crystal, symmetry, case, theory, length of the most stretched Ta–Si bond at 12.5% tensile strain [Å], length of the most stretched Ta–Si bond at 15% tensile strain [Å], length of the most stretched Ta–Si bond at 17.5% tensile strain [Å]
TaSi₂, "P6₂22, hexagonal", "C40-type, [10-10] tensile loading, transverse and shear stresses relaxed", r2SCAN meta-GGA, 3.265, 3.376, 3.499